{"formula": "InGa₃S₄", "sg": "P3m1, trigonal", "case": "same cell size and shape as InGa₃Se₄", "xc": "rev-vdW-DF2", "mh* (harmonic average over directions) [m_e]": 0.566}
{"formula": "HfSi2N4", "sg": "R3m", "case": "on the lattice of GeSi2N4", "xc": "GFN1-xTB (tight binding)", "remark": "doubtful", "mh* (harmonic average over directions) [m_e]": 2.760}
{"formula": "SnGeSi₂O₈", "sg": "Imm2, orthorhombic", "case": "at 5 gigapascals", "xc": "DFT (PBE)", "mh* (harmonic average over directions) [m_e]": 1.315}
{"formula": "CsCrF3", "sg": "C2/m", "xc": "DFT (PBEsol)", "remark": "doubtful", "mh* (harmonic average over directions) [m_e]": 8.674}
{"formula": "defect chalcopyrite ZnGa2Se4", "sg": "I-4", "case": "+2% biaxial strain in the (001) plane", "xc": "DFT (PBEsol)", "mh* (harmonic average over directions) [m_e]": 0.291, "energy difference ΔE with respect to the unstrained lattice [meV/atom]": 3.067, "⟨σ∥⟩ (tension positive) [GPa]": 1.098}
{"formula": "ScAlO₃", "sg": "I4/mcm, tetragonal", "xc": "WC", "remark": "doubtful", "mh* (harmonic average over directions) [m_e]": 1.086}
{"formula": "Ga2CS", "sg": "R3m", "case": "+2% uniaxial strain along [0001]", "xc": "DFT (PBE)", "mh* (harmonic average over directions) [m_e]": 0.295, "energy difference ΔE with respect to the unstrained lattice [meV/atom]": 1.571, "longitudinal stress in uniaxial tension (+) or compression (−) [GPa]": 1.423}
{"formula": "Li2Co3TaO8", "sg": "R-3m", "case": "+1% uniaxial strain along [0001]", "xc": "DFT (PBEsol)", "mh* (harmonic average over directions) [m_e]": 2.528, "energy difference ΔE with respect to the unstrained lattice [meV/atom]": 0.519, "longitudinal stress in uniaxial tension (+) or compression (−) [GPa]": 2.023}
{"formula": "HfSiO4", "sg": "P-421m", "case": "at 5 GPa", "xc": "DFT (PBEsol)", "mh* (harmonic average over directions) [m_e]": 2.142}
{"formula": "rock-salt CaS", "sg": "Fm-3m, cubic", "case": "at 0.5 gigapascals", "xc": "DFT-LDA", "mh* (harmonic average over directions) [m_e]": 0.462}
{"formula": "brookite TiO₂", "sg": "Pbca, orthorhombic", "case": "(010) in-plane biaxial strain of +1.6%", "xc": "GFN1-xTB (tight binding)", "mh* (harmonic average over directions) [m_e]": 3.824, "energy difference ΔE with respect to the unstrained lattice [meV/atom]": 3.659, "⟨σ∥⟩ (tension positive) [GPa]": 3.737, "expt.": "unstrained TiO2 (anatase, I41/amd): hole mass 0.8 m_e"}
{"formula": "BaSrTi₂O₆", "sg": "Amm2, orthorhombic", "case": "same cell size and shape as BaSrZr₂O₆", "xc": "DFT (PBEsol)", "mh* (harmonic average over directions) [m_e]": 1.406}
{"formula": "rhombohedral LiNbO₃", "sg": "R3c, rhombohedral", "case": "uniaxial strain ∥ [1-100]: -3%", "xc": "AM05", "mh* (harmonic average over directions) [m_e]": 1.894}
{"formula": "Hf₃ZrO₈", "sg": "P-4m2, tetragonal", "xc": "GLLB-SC", "remark": "doubtful", "mh* (harmonic average over directions) [m_e]": 1.544}
{"formula": "Ba3SrNb2O9", "sg": "P63/mmc", "xc": "DFT (PBE)", "mh* (harmonic average over directions) [m_e]": 2.364}
{"formula": "YSc2In2N5", "sg": "R3m", "xc": "DFT (PBE)", "mh* (harmonic average over directions) [m_e]": 0.425}
{"formula": "BaMoS₄", "sg": "I4₁/a, tetragonal", "xc": "r2SCAN meta-GGA", "mh* (harmonic average over directions) [m_e]": 1.282}
{"formula": "SnGe7Se8", "sg": "Cm", "xc": "GLLB-SC", "mh* (harmonic average over directions) [m_e]": 1.251}
{"formula": "KNaBr₂", "sg": "P-3m1, trigonal", "xc": "DFT-LDA", "mh* (harmonic average over directions) [m_e]": 1.062}
{"formula": "RbCuTiN₂", "sg": "P-4m2, tetragonal", "case": "uniaxial strain ∥ [100]: -3%", "xc": "r2SCAN meta-GGA", "mh* (harmonic average over directions) [m_e]": 1.343, "energy difference ΔE with respect to the unstrained lattice [meV/atom]": 7.308, "longitudinal stress in uniaxial tension (+) or compression (−) [GPa]": -4.595}
{"formula": "high-temperature clinoenstatite (MgSiO₃)", "xc": "DFT (PBE)", "mh* (harmonic average over directions) [m_e]": 3.582}
{"formula": "LiAlO₂", "sg": "P4₁2₁2, tetragonal", "xc": "DFT (PBE)", "mh* (harmonic average over directions) [m_e]": 2.463}
{"formula": "AlSiGeTaO8", "sg": "I-4m2", "case": "+1% biaxial strain in the (001) plane, other dimensions held", "xc": "GLLB-SC", "mh* (harmonic average over directions) [m_e]": 1.760}
{"formula": "HfGe2Si3N8", "sg": "Pm", "case": "+1.6% biaxial strain in the (100) plane", "xc": "DFT (PBEsol)", "remark": "doubtful", "mh* (harmonic average over directions) [m_e]": 1.608}